At the hybrid DFT (HSE06) level, cubic H2La (ε_biax = +1% in the (110) plane) shows a density of states within about 0.2 eV of the Fermi level of 0.249 states/eV per atom, a mean Fermi velocity of 6.486 10⁵ m/s, an energy relative to the unstrained cell of 1.314 meV/atom and a mean in-plane stress, positive in tension of 1.395 GPa.

According to BEEF-vdW, SrIr2In2 in I4/mmm has a density of states within about 0.2 eV of the Fermi level of 0.481 states/eV per atom, a shear modulus (Hill average) of 28.28 GPa, a Young's modulus (Hill average) of 76.63 GPa, an elastic constant C11 of 124.4 GPa, an elastic constant C12 of 51.48 GPa and an elastic constant C13 of 77.24 GPa.

According to hybrid DFT (HSE06), MoZr in P4/nmm has a density of states within about 0.2 eV of the Fermi level of 0.810 states/eV per atom.

According to AM05, C4GeMoW2 in P3m1 (+1% equibiaxial strain in (11-20), other strain components zero) has a density of states within about 0.2 eV of the Fermi level of 0.530 states/eV per atom.

According to WC, AuCu3Li4 in P4/mmm has a density of states within about 0.2 eV of the Fermi level of 0.285 states/eV per atom.

According to WC, PtRh2Ru in I-4m2 has a density of states within about 0.2 eV of the Fermi level of 1.211 states/eV per atom and a mean Fermi velocity of 4.399 10⁵ m/s.

According to DFT-PBEsol, PdIn in Pm-3m (+1.6% uniaxial strain along [110]) has a density of states within about 0.2 eV of the Fermi level of 0.349 states/eV per atom, a mean Fermi velocity of 9.986 10⁵ m/s, an energy relative to the unstrained cell of 1.032 meV/atom and a uniaxial stress, positive in tension of 1.635 GPa.

At the DFT (r2SCAN) level, δ-HfN (+2.4% strain along the [111] axis, no transverse cell relaxation) shows a density of states within about 0.2 eV of the Fermi level of 0.303 states/eV per atom, a mean Fermi velocity of 10.78 10⁵ m/s, an energy relative to the unstrained cell of 9.216 meV/atom and a uniaxial stress, positive in tension of 10.29 GPa.

At the DFT-PBEsol level, HfMnN2 in P3m1 (keeping the ZnHfN2 lattice) shows a density of states within about 0.2 eV of the Fermi level of 0.782 states/eV per atom, a mean Fermi velocity of 2.058 10⁵ m/s, a spin polarisation near the Fermi level of 45.56 % and a largest spin moment on one atom of 2.750 μB.

At the PBEsol+U+SOC level, BaPd2Pt2Ag in Imm2 shows a density of states within about 0.2 eV of the Fermi level of 0.547 states/eV per atom.

At the DFT (r2SCAN) level, P2VW in Pmc2_1 shows a density of states within about 0.2 eV of the Fermi level of 0.574 states/eV per atom.

At the DFT (r2SCAN) level, HfIn3Pt3Zr2 in Amm2 shows a density of states within about 0.2 eV of the Fermi level of 0.257 states/eV per atom.